AmO2 (Fm-3m), P substituting for O, 1 in 16; PBEsol; net spin magnetic moment per cell: 39 Bohr magnetons; maximum local spin moment: 4.803 Bohr magnetons
Mg2BiVO6 (Cmcm, No. 63), Cl substitutional on O (Cl_O) (4-fold site), 1 in 24; r2SCAN+D3(BJ); net spin magnetic moment per cell: 1 Bohr magnetons; maximum local spin moment: 0.378 Bohr magnetons
GaAl6As6Sb (Cm, No. 8), neutral Al on the As site (Al_As) (site 2 of 6), 42-atom cell; sX-LDA; net spin magnetic moment per cell: 2 Bohr magnetons; maximum local spin moment: 0.229 Bohr magnetons
B3 zinc oxide, Fe substitutional on Zn (Fe_Zn), 1 in 16; r2SCAN (remark: doubtful: the moment doesn't fit the electron count, so bands are partly filled on this k-mesh); net spin magnetic moment per cell: 4.441 Bohr magnetons; maximum local spin moment: 3.636 Bohr magnetons